According to DFT-PBE, O6 Sn1 Sr2 Zr1 (P4/m) ((001) plane strained biaxially by +2%) has a mean electron mass of 0.42 electron masses.
At the LAK level, Ba1 Br2 Ca1 F2 (R3m) shows a mean electron mass of 0.48 electron masses.
When CdIn2Se4 (P-42m) is measured, the electron mass is 0.15 m_e (α, 300 K, thermoelectric power). At the DFT (LDA) level, CdIn2Se4 (P-42m) shows a mean electron mass of 0.10 electron masses.
At the PBE+D3(BJ) level, Ca2 F6 Mg2 O1 (Pmmn) ((001) plane strained biaxially by -1%) shows a mean electron mass of 0.51 electron masses.